Computed values

crystal, symmetry, system, method, remark, result
Hf2Rh5Sn, Pbam, -, DFT-r2SCAN, -, ΔEf -0.92 eV per atom
stibnite-type BiSbSe3, -, -, DFT-HSE06, -, calculated minimum direct band gap 1.32 eV; calculated band gap with SOC 1.08 eV
MgCdSeS, P3m1, -, DD-r²SCANH with spin-orbit coupling, -, calculated E_gap 3.06 eV
CaBi2O4, C2/m, -, DFT-HSE06, -, calculated minimum direct band gap 3.92 eV
Er2NpO6, P42/mnm, neutral oxygen monovacancy (VO), r²SCAN+U, 4f moments left out, vacancy-induced change in total magnetic moment 2 Bohr magnetons
Pt7Sn8ReS8, P1, -, DFT-r2SCAN, -, maximum magnetic moment on an individual atom 1.30 Bohr magnetons; μ0M 0.00 T; E(lowest non-FM order) − E(FM) -46 meV per magnetic atom
Fe3Pt4Al(111), Pmmm, -, DFT-r2SCAN, -, γ_surf 1.86 J/m2
Ba6SrZr(BO3)6, R-3, -, r²SCAN+rVV10, -, ΔEf -3.15 eV per atom